Calculated properties

ScTiMn₄ (F-43m, cubic), zirconium on the scandium site (Zr_Sc), 1 in 4 by MS0 (remark: doubtful: it includes the strain energy of another functional's geometry) → ΔE_sub -0.37 eV
MnFe₂Co₃Ni₄ (Pmm2, orthorhombic) by DFT-r2SCAN (remark: doubtful) → ω_max(Γ) of the simulation cell 290.4 1/cm, formation energy referenced to the Pmmm phases of MnFe₅Ni₄ and MnCo₅Ni₄ -7.053 meV/atom
Rb₄Zn₂PbSn (Amm2, orthorhombic), neutral rubidium vacancy (V_Rb) (site 1 of 2), 32-atom cell, from the pure elements by MACE-MPA-0 (machine-learned potential) → ΔE_f 0.52 eV
CoGe2 (C2/m), (100) surface, 3.6 Å film by HISS (remark: doubtful) → vacuum work function 3.96 eV
ordered Zr₀.₅Ti₀.₅N (P-3m1, trigonal) by DFT-PBEsol → N(E) within ~0.4 eV of E_F 0.362 states/eV per atom
tetragonal cesium pertechnetate, (001) face, 3.5 Å film by DFT-PBEsol → ionisation energy 7.45 eV
niobium disulfide (NbS₂) (P-6m2, hexagonal), two-dimensional crystal, 2 layers by HSE06+D3(BJ) → N(E) within ~0.2 eV of E_F 0.750 states/eV per atom
CaAuZn₃ (I4mm, tetragonal) by r²SCAN+SOC (remark: doubtful: it includes the strain energy of another functional's geometry) → E_f -0.42 eV/atom
Ba2Pt3 (C2/c), neutral Pt vacancy (site 2 of 2), 30-atom cell, Ba-rich by BEEF-vdW (remark: doubtful: it includes the strain energy of another functional's geometry) → ΔE_f 0.28 eV
MgNiO₃ (R-3, rhombohedral), (0001) face, 4.5 Å film by DFT (LDA) → ionisation energy 4.48 eV
CdIn2O4 (I41/amd), Co substituting for Cd, 1 in 4 by DFT-r2SCAN → ΔE_sub 0.83 eV
La5AlSe8 (I-4), neutral Se vacancy (site 2 of 2), 28-atom cell by SOGGA11 → calculated widest band gap in the vicinity of the Fermi level 0.497 eV, calculated energy separation between the highest filled and lowest empty states 0.000 eV
BeZn₄Se₃Te₂ (Imm2, orthorhombic) by DFT-HSE06 → calculated E_g^dir 2.134 eV
SnTeS4, Bi substituting for Sn in a sheet, 1 in 12 by rMS-RPBEl → maximum site-projected spin moment 0.038 Bohr magnetons
KNaPdS₂ (Cmc2₁, orthorhombic) by DFT-PBEsol → shear modulus (VRH average) 19.07 GPa, Hill-averaged Young's modulus 49.13 GPa, Poisson's ratio (Hill) 0.288, longitudinal sound speed in the polycrystalline material 4.260 km/s, polycrystalline transverse sound velocity 2.325 km/s
V₂MoAu, (100)-oriented slab, about 9 Å thick (on the ordered crystal's own axes), with Pt for the outermost Au by DFT-r2SCAN (remark: doubtful) → calculated electronic band gap 0.00 eV
Ti4Ta2C5 (C2/m) by DFT-r2SCAN → E_f -1.01 eV/atom
Mg₃CdZn₂O₆ (P-4m2, tetragonal), copper on the magnesium site (Cu_Mg) (site 2 of 2), 1 in 12 by r²SCAN+rVV10 → calculated widest band gap in the vicinity of the Fermi level 0.671 eV, calculated energy separation between the highest filled and lowest empty states 0.671 eV
NbVSi (Pnma), (001) surface, 11.8 Å film by N12 (remark: doubtful: it includes the strain energy of another functional's geometry) → surface energy σ 3.20 J m⁻²
Cr₄Ni (Fmmm, orthorhombic), (010) face, 5.8 Å film by DFT-r2SCAN (remark: doubtful: the cells may be in different spin or electronic states, so their differences needn't come from the stated change) → surface energy σ 2.16 J m⁻²
CaY₅Ru₄ (P4/mmm, tetragonal) by DFT-r2SCAN → calculated electronic band gap 0.00 eV
LiMnPO₅ (P-1, triclinic) by DFT-HSE06 → calculated widest band gap in the vicinity of the Fermi level 2.740 eV, calculated energy separation between the highest filled and lowest empty states 2.740 eV, maximum site-projected spin moment 2.572 Bohr magnetons
Bi₂AsS (R-3m, rhombohedral) by PET-OMat-S (machine-learned potential) (remark: without LO-TO splitting) → top zone-centre optical mode 180 1/cm
Zr₂Ti₄MoN₇ (C2/m, monoclinic) by DFT-r2SCAN → N(E) within ~0.4 eV of E_F 0.423 states/eV per atom